First-principles data

Sn₃Mg₃Ba (No. 11)
functional: DFT (r2SCAN)
nearest neighbours (Mg–Sn): 2.83 Å
nearest neighbours (Ba–Sn): 3.57 Å

Ba₄SiSb₄ (No. 137)
functional: r2SCAN+rVV10
nearest neighbours (Si–Sb): 2.64 Å
nearest neighbours (Ba–Si): 3.43 Å

Mn₃Hf₂Ge₄ (No. 69)
functional: DFT (r2SCAN)
nearest neighbours (Mn–Ge): 2.46 Å
nearest neighbours (Hf–Ge): 2.84 Å

Os₃Eu₂B₅ (No. 5)
functional: DFT (r2SCAN)
nearest neighbours (B–B): 1.67 Å
nearest neighbours (Os–B): 1.97 Å
nearest neighbours (Eu–B): 2.71 Å

Ag₂Y₂Ge₃ (No. 63)
functional: DFT (r2SCAN)
nearest neighbours (Ge–Ge): 2.44 Å
nearest neighbours (Ag–Ge): 2.57 Å
nearest neighbours (Y–Ge): 3.04 Å

La₆Sb₂Te₃S (No. 12)
functional: r2SCAN+rVV10
nearest neighbours (La–S): 2.94 Å
nearest neighbours (La–Sb): 3.17 Å
nearest neighbours (La–Te): 3.22 Å

Sc2TaB6 (P6/mmm)
functional: DFT (r2SCAN)
nearest neighbours (B–B): 1.78 Å
nearest neighbours (Ta–B): 2.47 Å
nearest neighbours (Sc–B): 2.49 Å

Sn₂Ag₇Mg₂Sb (No. 65)
functional: DFT (r2SCAN)
nearest neighbours (Mg–Ag): 2.83 Å
nearest neighbours (Ag–Sn): 2.86 Å
nearest neighbours (Ag–Sb): 2.96 Å

InPd₂Mg₂ (No. 43)
functional: DFT (r2SCAN)
nearest neighbours (Mg–Pd): 2.68 Å
nearest neighbours (Pd–In): 2.68 Å

WNb₂Ta₂Ti₄ (No. 2)
functional: DFT (r2SCAN)
nearest neighbours (Ti–W): 2.66 Å
nearest neighbours (Ta–W): 2.73 Å
nearest neighbours (Ta–Nb): 2.79 Å

Rh₃Sb (No. 194)
functional: DFT (r2SCAN)
nearest neighbours (Rh–Rh): 2.73 Å
nearest neighbours (Rh–Sb): 2.77 Å

TcCs₂ClF₅ (No. 107)
functional: DFT (r2SCAN)
nearest neighbours (Tc–F): 1.93 Å
nearest neighbours (Tc–Cl): 2.36 Å
nearest neighbours (Cs–F): 3.26 Å

YErTl₂Se₄ (No. 10)
functional: r2SCAN+rVV10
nearest neighbours (Er–Se): 2.84 Å
nearest neighbours (Y–Se): 2.86 Å
nearest neighbours (Tl–Se): 3.28 Å

Ga₃Ru₂Li (No. 65)
functional: DFT (r2SCAN)
nearest neighbours (Ru–Ga): 2.52 Å
nearest neighbours (Li–Ga): 2.59 Å

TiCs₂I₄F₂ (No. 12)
functional: r2SCAN+rVV10
nearest neighbours (Ti–F): 1.83 Å
nearest neighbours (Ti–I): 2.78 Å
nearest neighbours (Cs–F): 3.15 Å

Ga₃Ru₂La (No. 63)
functional: DFT (r2SCAN)
nearest neighbours (Ru–Ga): 2.47 Å
nearest neighbours (La–Ga): 3.05 Å

C₁₄H₉O₁₀S₂Yb (No. 2)
functional: r2SCAN+rVV10
nearest neighbours (H–O): 0.96 Å
nearest neighbours (H–C): 1.08 Å
nearest neighbours (C–O): 1.22 Å
nearest neighbours (C–C): 1.39 Å
nearest neighbours (O–S): 1.45 Å
nearest neighbours (Yb–O): 2.19 Å

Zn₆Ni₆La (No. 71)
functional: DFT (r2SCAN)
nearest neighbours (Ni–Zn): 2.44 Å
nearest neighbours (Ni–Ni): 2.46 Å
nearest neighbours (Zn–Zn): 2.52 Å
nearest neighbours (La–Zn): 2.89 Å

Fe3Te2 (Ibam)
functional: r2SCAN+rVV10
nearest neighbours (Fe–Fe): 2.35 Å
nearest neighbours (Fe–Te): 2.70 Å

ZnRhSr (No. 129)
functional: DFT (r2SCAN)
nearest neighbours (Rh–Zn): 2.53 Å
nearest neighbours (Sr–Rh): 3.08 Å

SnGaV₆ (No. 38)
functional: DFT (r2SCAN)
nearest neighbours (V–V): 2.52 Å
nearest neighbours (V–Ga): 2.63 Å
nearest neighbours (V–Sn): 2.68 Å

RhMnP₂ (No. 26)
functional: DFT (r2SCAN)
nearest neighbours (Rh–P): 2.30 Å
nearest neighbours (Mn–P): 2.34 Å

C₁₄H₁₉NO₅ (No. 2)
functional: r2SCAN+rVV10
nearest neighbours (H–O): 0.97 Å
nearest neighbours (C–H): 1.09 Å
nearest neighbours (C–O): 1.20 Å
nearest neighbours (C–C): 1.21 Å
nearest neighbours (C–N): 1.39 Å

PtPd₉Mg₂ (No. 123)
functional: DFT (r2SCAN)
nearest neighbours (Mg–Pd): 2.76 Å
nearest neighbours (Pd–Pd): 2.76 Å
nearest neighbours (Pd–Pt): 2.76 Å

CsSr(N3)3 (C2/c)
functional: DFT (r2SCAN)
nearest neighbours (N–N): 1.17 Å
nearest neighbours (Sr–N): 2.68 Å
nearest neighbours (Cs–N): 3.16 Å

La2NiPd4Ga3 (P-4m2)
functional: DFT (r2SCAN)
nearest neighbours (Pd–Ga): 2.51 Å
nearest neighbours (Ni–Pd): 2.55 Å
nearest neighbours (La–Pd): 3.21 Å

Co₈N (No. 225)
functional: DFT (r2SCAN)
nearest neighbours (Co–N): 1.88 Å
nearest neighbours (Co–Co): 2.42 Å

Ti₃Fe₃Bi₇O₂₁ (No. 8)
functional: r2SCAN+U
nearest neighbours (Ti–O): 1.75 Å
nearest neighbours (Fe–O): 1.91 Å
nearest neighbours (Bi–O): 2.15 Å

Cu₂MgCa₆ (No. 71)
functional: DFT (r2SCAN)
nearest neighbours (Cu–Cu): 2.51 Å
nearest neighbours (Ca–Cu): 2.94 Å
nearest neighbours (Mg–Cu): 3.14 Å
nearest neighbours (Ca–Mg): 3.37 Å

LaZnSn (P63/mmc)
functional: DFT (r2SCAN)
nearest neighbours (Zn–Sn): 2.60 Å
nearest neighbours (La–Zn): 3.44 Å

barium monogermanide (BaGe) (No. 63)
functional: DFT (r2SCAN)
nearest neighbours (Ge–Ge): 2.65 Å
nearest neighbours (Ba–Ge): 3.45 Å

C₁₂H₁₅N₅O₈ (No. 2)
functional: r2SCAN+rVV10
nearest neighbours (H–N): 1.03 Å
nearest neighbours (H–O): 1.07 Å
nearest neighbours (C–H): 1.08 Å
nearest neighbours (C–O): 1.22 Å
nearest neighbours (C–C): 1.35 Å